Computed values

formula, symmetry, case, method, remark, result
polar orthorhombic (Pca21) HfO2 with Y on 12.5% of the cation sites and compensating vacancies on 3.12% of the O sites, -, "clamped to the polar phase's (001) plane at 0% biaxial strain, in its own lowest orientation, one quasi-random Hf28Y4O62 cell", r2SCAN+rVV10, -, effective coordination number of yttrium 6.8; mean Y bond length 2.285 Å; effective coordination number of hafnium 6.5; mean Hf bond length 2.124 Å; effective coordination number of oxygen 3.4; mean O bond length 2.137 Å
silicon-I, -, "substitutional Al complexed with substitutional Au, charge 0, spin 1, about C3v symmetry, nucleus: Si with 4 Si at 2.35 to 2.36 Å, 7.73 Å from the atom with the most spin, mean of 6 alike", PBEsol on HSE06 geometries, the ground state is unsure, Voronoi spin population of the atom 0.014 electrons
transfer of an hfac ligand from adsorbed RhO(hfac) to the Rh(100) surface to leave adsorbed RhO, -, hfac: hexafluoroacetylacetonate, r2SCAN+rVV10//rev-vdW-DF2, the same calculation in rev-vdW-DF2 missed its lab check; an earlier saddle may be higher, activation barrier relative to the adsorbed reactant 0.55 eV
an As dangling bond (backed by two Ga and one In) near the interface of Al2O3 on In0.5Ga0.5As(110), -, "1.1 Å into the In0.5Ga0.5As from interface 2, the lower (110) face of In0.5Ga0.5As against Al2O3, total charge -1, reaction: As-H + H in a bond of the channel → bare As + H2", r2SCAN + harmonic transition-state theory, "one path at one site in one model; the products have a lower arrangement; only H's modes are counted, with one too many at the saddle; no tunnelling; not checked against measurements", "reverse-rate isotope ratio, H over D, at T = 125 °C 2.9; reverse-rate isotope ratio, H over D, at T = 400 °C 1.9"
MgZnO2 (Pmc21) with 12.5% of the Mg sites occupied by Sb (2.6×10²¹ cm⁻³), -, "ordered alloy, periodic array of neutral dopants, at the undoped r2SCAN lattice, site symmetry m, no spin-orbit coupling", HSE06 on r2SCAN geometries, "not checked against measurements; the host is distorted throughout the cell; another form is close in energy, and other methods may prefer it", "calculated band centre of the majority-spin Sb p impurity band in the band gap above the VBM 3.50 eV; calculated bottom of the Sb p in-gap level in the majority-spin channel, referenced to the valence band maximum 3.45 eV; calculated maximum energy of the majority-spin Sb p-derived gap states above the VBM 3.56 eV; occupation of the in-gap majority-spin Sb p state 100 %; Sb character of the majority-spin Sb p level in the band gap 54 %"
unpassivated clean GaN(11-20) surface, -, "neutral Sb atom on N's site, 1.14 nm² cell", r2SCAN+rVV10, this method missed its lab check; includes a rearrangement of the surface, "subsurface segregation energy from the fifth to the second atomic plane (negative if favourable) -1.30 eV; seg. energy (5th → 3rd atomic plane, negative if the 3rd is preferred) -0.49 eV"
4H-silicon carbide, P6_3mc, "As on the Si site complexed with a H interstitial, on the quasi-cubic site of Si, net spin 0 μB at charge +2 and 1 μB at charge +1, in a metastable form at charge +2", DD-r2SCAN, one charge is never the lowest (negative U); the pair isn't bound at some charges, (+1/+2) double donor level above the valence band 1.80 eV; (+1/+2) double donor level below the conduction band 1.70 eV
MoF6 on GaN(0001) with 75% of top Ga sites capped by OH and 25% by H2O, -, "coverage 0.95 per nm², intact", HSE06-D3//r2SCAN+rVV10, "not checked against measurements; partly dissociated, with a bond stretched by over 18%; the slab has an unscreened polarization field; the surface is metastable, as it has a lower form; at best metastable, as a reacted form is lower in r2SCAN+rVV10; a bond of the surface opens", adsorbate binding energy E_b (more negative = stronger binding) -1.31 eV
"initially bare anatase TiO2(001), after replacing 7.0 O per nm² by 2 Br each", -, "removal of one surface atom as TiBr4(g), 1.28 nm² cell", rev-vdW-DF2//r2SCAN+rVV10, "not checked against measurements; a rebuilt layer, which a real surface needn't reach; an upper bound; the starting surface has a lower form", "E_rem, lowest value among the sites found, any ligands sourced from the surface -0.16 eV"
attack of water on SiF3-OZr(OH)3 (a cluster representing zirconium silicate) that breaks the Si–O bond in aqueous solution, -, "3 further explicit waters, in pure water, an alternative to the lowest path found, associative path", PBE0-D3(BJ)/SMD//B3LYP-D4, "this method missed its lab check; the metal has fewer neighbors than in many solids, so may react far more easily than its film; the metal may hold too few waters; forms with a further bridge, which can be much lower, were left out", maximum Gibbs energy rise from the reactants or any minimum to a later transition state at 25 °C 49.5 kJ mol⁻¹
RuSi (ruthenium monosilicide), Pm-3m, "vacancy-mediated migration of Ga, on Si's site, paired with a vacancy of Si", r²SCAN, not checked against measurements; may not be converged with the cell's size, "E_b(solute–vacancy), with E_b > 0 for attraction -0.17 eV"
tetragonal PbZr0.5Ti0.5O3(001) thin film (space group P4mm) with rhodium (001) top and bottom electrodes shorted together, -, "16 cation planes thick, ending in (Zr,Ti)O2 below and PbO above, ordered alloy, fcc Rh strained to fit the film, single domain, at the top electrode", LDA on r2SCAN+rVV10 geometries, the same calculation in r2SCAN+rVV10 missed its lab check; the electrode is strained by up to 6.0%; an interface reacted; includes any change in the interface's bonding, electron barrier change ΔΦ_n upon polarization switching (away from the electrode minus toward it) -0.01 eV
cubic yttrium oxide, Ia-3, "Al on the Y site, charge -1, spin 1/2, on the Y site with 6 O at a mean 2.28 Å, about C1 symmetry, nucleus: Al with 4 O at 1.85 to 1.89 Å, part of the defect, 3.64 Å from the atom with the most spin", r2SCAN on HSE06 geometries, the isotropic part lacks core polarization, a_iso(²⁷Al) 19.9 MHz; b(²⁷Al) = (A_∥ − A_iso)/2 0.54 MHz
third transition state in the aqueous oxidation of the Si-H bond of SiF3-H by H2O2 with F⁻, -, "3 further explicit waters, etchant at 1 mol/L, its parts already together, multistep oxidation; at this point: Si-O breaks", B3LYP-D4/C-PCM, -, Si(central)–H(leaving) bond length 1.476 Å; imaginary frequency magnitude 74 cm^-1
Cl on N's site beside a vacancy of N in free-standing monolayer h-BN, -, -, HSE, "a lower bound, as the guest's own compounds aren't counted; not checked against measurements", "neutral-state formation energy, B-rich, relative to Cl2 gas for Cl 5.25 eV; neutral-state formation energy, N-rich, relative to Cl2 gas for Cl 10.59 eV"
step P(CH3)2* → PCH3* + CH3* on the (001) surface of η2-CuAl (b < c < a) with Al/Cu termination, -, -, r2SCAN+rVV10//rev-vdW-DF2, not checked against measurements, "energy change of the surface reaction, each species adsorbed on its own -0.11 eV"